Computed values

| crystal | symmetry | system | theory | calculated minimum direct band gap [eV] |
|---|---|---|---|---|
| YZr2NbO8 | I-4, tetragonal | - | DFT-HSE06 | 5.274 |
| ZnIn3AsTe4 | P1 | - | DFT-PBEsol | 0.622 |
| Zn2PN3 | Cmc2_1, orthorhombic | +2% (010) biaxial strain, out-of-plane dimension fixed | B1WC | 4.545 |
| Ag2ZnSiS2Te2 | Fmm2, orthorhombic | - | DFT-HSE06 | 0.970 |